First-principles data

## LaBC (I4mm, tetragonal)
optB86b-vdW results
remark: doubtful: it includes the strain energy of another functional's geometry
LaC$_{2}$–LaB$_{2}$ mixing energy (I4/mmm endmembers as reference): -9.553 meV atom⁻¹

## La$_{2}$B$_{3}$C (Amm2, orthorhombic)
DFT (PBEsol) results
remark: doubtful: the cell and its end members may not have kept one structure
LaC$_{2}$–LaB$_{2}$ mixing energy (I4/mmm endmembers as reference): -18.72 meV atom⁻¹